## M-phase (P21/c) Hf0.5Zr0.5O2 (-111) film with 5 layers of metal ions and vacuum on both sides, cations ordered in alternating Hf and Zr planes, 1 H2O per surface, in-plane cell area 44 Å²
r2SCAN on r2SCAN+rVV10 geometries results
remark: not checked against measurements
energy relative to the bulk monoclinic (P21/c) phase and free H2O at 0 K: 178.9 meV per cation

## a free-standing (111) film of 5 cation layers cut from monoclinic (P21/c) ZrO2, with 3 H2O taken up on each face per 49 Å² cell
r2SCAN+rVV10 results
remark: not checked against measurements
energy relative to the bulk monoclinic (P21/c) phase and free H2O at 0 K: 34.6 meV per cation

## Pca2_1 HfO2 (100) slab in vacuum (8 cation layers), polarization along c, H2O adsorbed on both sides, 2 per side per 25 Å² surface cell
HSE06 on r2SCAN+rVV10 geometries results
remark: not checked against measurements
energy relative to the bulk monoclinic (P21/c) phase and free H2O at 0 K: 76.1 meV per cation
energy of the crystal that it was cut from relative to the bulk monoclinic (P21/c) phase: 72.4 meV per cation